formula; space group; system; functional; remark; result
Cu2Zn3Ga3; R32, #155; -; PET-OMAD-S (machine-learned potential); -; "isotropic shear modulus μ (Hill approximation) 34.33 GPa; isotropic Young's modulus in the Voigt–Reuss–Hill (VRH) scheme 91.42 GPa; elastic stiffness c11 133.5 GPa; elastic stiffness c12 67.32 GPa; elastic stiffness c13 69.87 GPa; elastic stiffness c33 132.9 GPa"
AlB2-type VB2; P6/mmm; -1.6% biaxial strain in the (0001) plane; PET-OMat-S (machine-learned potential); without LO-TO splitting; highest Γ-point phonon frequency 974 cm⁻¹
Co2Pd2Si; Cmmm, #65; -; r2SCAN; -; "density of states N(E) averaged over approximately EF ± 0.2 eV 0.748 states/eV per atom; spin polarization P close to the Fermi level -59.83 %; largest on-site spin moment 1.737 μB"
Hf2V3Os; R-3m, #166; -; BEEF-vdW; doubtful: it includes the strain energy of another functional's geometry; formation energy from the elements -0.4 eV atom⁻¹
RbSeO2F; P2_1/m, #11; -; HSE06; -; calculated energy gap 4.9 eV
La3RuPb; Pm-3m, #221; -; SCAN; -; formation energy from the elements -0.6 eV atom⁻¹
CuNbMo14; Cmmm, #65; -; r2SCAN; -; "density 9.960 g/cm^3; ⟨dNN⟩ 2.705 Å; a 6.308 Å; cell length b 8.915 Å; c-axis length 8.892 Å; average distance from the Cu site to its 8 nearest neighbors 2.739 Å"
hexagonal La2O3; P-3m1, #164; +2.4% shear, axes [0001] and [1-100]; WC; doubtful; average electron effective mass 1.37 m_e
Hf3Al; Pm-3n, #223; -; AM05; without LO-TO splitting; highest Γ-point phonon frequency 254 cm⁻¹
Ag2FeCuP2O8; P-4, #81; -; PBEsol; -; "density 4.748 g/cm^3; ⟨dNN⟩ 1.726 Å; a 5.495 Å; average distance from the P site to its 4 nearest neighbors 1.555 Å"
C3HClTe3; P2_1/c, #14; -; HSE06+D3(BJ); -; calculated energy gap 1.4 eV
CeIrAl4Ga2; P4/mmm, #123; -; PET-OMat-S (machine-learned potential); -; atomic volume 19 Å^3/atom
LiCoN; Pmn2_1, #31; (010) biaxial strain, ε = +4.5%; r2SCAN; -; "largest Li–ligand distance in the first coordination shell 2.039 Å; out-of-plane strain ε⊥ for the (010) orientation -3.557 %"
TiNi2; Immm; -; RPA@PBEsol; doubtful: it includes the strain energy of another functional's geometry; formation energy from the elements -0.4 eV atom⁻¹
SrB2S4; R-3, #148; (0001) biaxial strain, ε = +1%; HSE06; -; average electron effective mass 1.33 m_e
CoPtAgCu; Pmm2, #25; -; PBEsol+SOC; -; "density of states N(E) averaged over approximately EF ± 0.2 eV 1.038 states/eV per atom; largest on-site spin moment 1.750 μB; maximum absolute m_orb over all atomic sites 0.163 μB"